formula, case, theory, remark, local magnetic moment in the atomic spheres of the Zn at 14.52 fs [Bohr magnetons], local magnetic moment in the atomic spheres of the Zn at 29.77 fs [Bohr magnetons], local magnetic moment in the atomic spheres of the Zn at 45.56 fs [Bohr magnetons], local magnetic moment in the atomic spheres of the Zn at 65.9 fs [Bohr magnetons], local magnetic moment in the atomic spheres of the Zn at 94.42 fs [Bohr magnetons], local magnetic moment in the atomic spheres of the Zn at 127.39 fs [Bohr magnetons]
bare wurtzite ZnO(10-10), "recoil ejection of Zn from the surface, kick 50° from the outward normal at a random open azimuth to the Zn atom, which has 3 Zn-O bonds to the surface and lies 0.34 Å below the highest atom, 1.34 nm² cell at 0 K, one trajectory after a recoil of 10.81 eV", r2SCAN molecular dynamics, "may be off, as the trajectory didn't conserve energy well", 0.00, 0.00, 0.34, 0.32, 0.20, 0.09